Ba1 Cu1 O7 P2 (P-1, triclinic) was studied in HSE, where its calculated energy band gap equals 4.32 eV. Within r²SCAN, intermetallic Ca5Au6In (Immm, orthorhombic) is found to have an avg. Bader charge (Ca) of 1.40 e, an avg. Bader charge (Au) of -1.22 e and an avg. Bader charge (In) of 0.32 e. Within r²SCAN, intermetallic VCo3In2 (P4/mmm, tetragonal) is found to have an In NQCC (absolute value) of 80.8 MHz and a maximum indium nuclear quadrupole resonance (NQR) frequency of 13.5 MHz. the sodium strontium bismuth oxide NaSr2BiO (P4/mmm, tetragonal) was studied in r2SCAN+rVV10 shifted to the HSE06 gap, where its refractive index in the long-wavelength limit equals 2.77, its high-frequency relative permittivity equals 7.70, its index of refraction at 589 nm equals 3.06, its long-wavelength birefringence equals 0.233, its Δn at 589 nm equals 0.061 and its energy at which direct absorption first reaches 1 per micrometre equals 1.01 eV. Within r²SCAN, Cs1 Eu1 O8 S2 (P-3, trigonal) is found to have a S–O nearest-neighbor distance of 1.45 Å, a Eu–O nearest-neighbor distance of 2.30 Å and a Cs–O nearest-neighbor distance of 3.26 Å. LaAgBiO (P4/nmm) was studied in r²SCAN, where its ħω_p (intraband, unscreened) equals 4.14 eV, its smallest eigenvalue of the unscreened plasma frequency tensor equals 0.41 eV, its lowest plasmon energy ħω_pl equals 1.85 eV, its width Δ(ħω) of the transparency band above the plasmon equals 0.00 eV, its solar absorptivity of the opaque material equals 54 % and its fraction of daylight transmitted by a 10-nm-thick film equals 71 %. the scandium titanium oxide ScTi2O5 (Cc, monoclinic) was studied in r2SCAN+U, where its C46 equals 3.2 GPa. KSrSmBr6 (P-31c) was studied in r2SCAN+rVV10, where its Sr NQCC (absolute value) equals 10.4 MHz, its maximum strontium nuclear quadrupole resonance (NQR) frequency equals 1.73 MHz, its Br-site Vzz equals -7.16 ×10²¹ V/m², its asymmetry parameter of the electric field gradient at Br equals 0.78, its Br NQCC (absolute value) equals 53.4 MHz and its maximum bromine nuclear quadrupole resonance (NQR) frequency equals 29.3 MHz. Within r²SCAN, intermetallic Pr5Ir4Sn10 (P4/mbm, tetragonal) is found to have an average volume of praseodymium atoms by Bader partitioning of 22.0 Å3, an average volume of iridium atoms by Bader partitioning of 25.7 Å3 and an average volume of tin atoms by Bader partitioning of 25.3 Å3. Within r2SCAN+rVV10, the bismuth tin telluride Bi6SnTe10 (R-3m, rhombohedral) is found to have a m* of holes parallel to the (001) plane of 0.40 m₀ and a hole mass parallel to the c-axis of 1.3 m₀. Within r²SCAN, intermetallic MnFe2Pd6 (C2/m, monoclinic) is found to have a plasma frequency of 4.72 eV, an rms band velocity at the Fermi level of 4.58 ×10⁵ m/s, a ρ·λ of 14.6 ×10⁻¹⁶ Ω m², a minimum plasma frequency of 4.14 eV, a maximum Drude plasma frequency of 5.28 eV and a resistivity scaling figure of merit ρλ for the best axis of 11.9 ×10⁻¹⁶ Ω m². Within r²SCAN, Ge1 Ru2 Sb1 (Pmc21, orthorhombic) is found to have an imaginary dielectric function ε2 (interband only) at 3 eV of 14 and an imaginary dielectric function ε2 (interband only) at 5 eV of 14. Within r²SCAN, the lanthanum ruthenium palladium germanide La2RuPd3Ge4 (P-4m2, tetragonal) is found to have a bulk elastic modulus of 125 GPa. Within r²SCAN, intermetallic PdCu2Au6 (C2/m, monoclinic) is found to have a (ρλ)_max (worst transport axis) of 11.4 ×10⁻¹⁶ Ω m². Within r²SCAN, intermetallic RhPd5Au6 (Immm, orthorhombic) is found to have a magnitude of the Rh spin magnetic moment with spin-orbit coupling of 1.03 Bohr magnetons and a spin contribution to the total magnetic moment with SOC of 1.68 μB per formula unit. Within r2SCAN+rVV10, the cesium protactinium bromide Cs2PaBr6 (Fm-3m, cubic) is found to have a saturation magnetization of 0.035 T. Within HSE, the strontium cobalt iron oxide Sr2CoFeO6 (Cmmm, orthorhombic) is found to have a calculated energy gap for one spin direction of 1.23 eV. Ge1 Si1 Ti1 (Cmcm, orthorhombic) was studied in r²SCAN, where its imaginary dielectric function ε2 (interband only) at 0.5 eV equals 39, its imaginary dielectric function ε2 (interband only) at 0.75 eV equals 27, its imaginary dielectric function ε2 (interband only) at 1 eV equals 25, its imaginary dielectric function ε2 (interband only) at 1.25 eV equals 24, its imaginary dielectric function ε2 (interband only) at 1.5 eV equals 24 and its imaginary dielectric function ε2 (interband only) at 2 eV equals 24. intermetallic YScZn4 (F-43m, cubic) was studied in r²SCAN, where its volume equals 17.7 Å³ per atom. Within r²SCAN, HfSnGe2O7 (C2) is found to have a Hf-site Vzz of -18.5 ×10²¹ V/m², an asymmetry parameter of the electric field gradient at Hf of 0.08, a Hf NQCC (absolute value) of 1509 MHz, a maximum hafnium nuclear quadrupole resonance (NQR) frequency of 323 MHz, a Sn-site Vzz of 15.6 ×10²¹ V/m² and an asymmetry parameter of the electric field gradient at Sn of 0.64. Within r2SCAN+U, Co2P2O7 (C2/c) is found to have a magnetic moment of 0.00 μ_B/atom. intermetallic ThCd2Pb (P4/mmm, tetragonal) was studied in r²SCAN, where its ħω_p (intraband, unscreened) equals 5.15 eV, its smallest eigenvalue of the unscreened plasma frequency tensor equals 5.09 eV, its lowest plasmon energy ħω_pl equals 11.72 eV, its localised surface plasmon Q factor (−ε1/ε2) for 633 nm light equals 0.74, its solar absorptivity of the opaque material equals 33 % and its fraction of daylight transmitted by a 10-nm-thick film equals 31 %. Ac2 Lu1 O7 Sb1 (Imma, orthorhombic) was studied in r²SCAN, where its occupation n_5d per Lu atom equals 1.1, its normalized first moment of the occupied Lu 5d projected density of states about the VBM equals -2.42 eV, its occupation n_4f per Lu atom equals 14, its normalized first moment of the occupied Lu 4f projected density of states about the VBM equals -1.72 eV, its occupation n_6d per Ac atom equals 1.0 and its normalized first moment of the occupied Ac 6d projected density of states about the VBM equals -2.60 eV. intermetallic Mo2FeNi (P4/mmm, tetragonal) was studied in r²SCAN, where its Mo-4d N(EF) per eV per Mo atom equals 0.62, its Fe-3d N(EF) per eV per Fe atom equals 0.73 and its Ni-3d N(EF) per eV per Ni atom equals 0.65.